Calculated properties

the reaction SiHCl3* → SiHCl2* + Cl* on Si-terminated IrSi(011) (axes b < a < c) by r2SCAN+rVV10//rev-vdW-DF2 (remark: the same calculation in rev-vdW-DF2 missed its lab check; the path may rise further; only an estimate, as no saddle converged) => energy barrier for the surface reaction from the adsorbed initial state 0.10 eV, apparent activation barrier, referenced to the gas-phase reactant -0.44 eV
AlTiN2 (No. 141), O at a vacancy trap on the N sublattice by PBEsol on rescaled r2SCAN geometries (remark: not checked against measurements) => common logarithm of the vacancy content per matrix atom that puts half of the O in O–vacancy complexes at 100 °C -81.9, common logarithm of the vacancy content per matrix atom that puts half of the O in O–vacancy complexes at 400 °C -45.4, common logarithm of the vacancy content per matrix atom that puts half of the O in O–vacancy complexes at 800 °C -28.6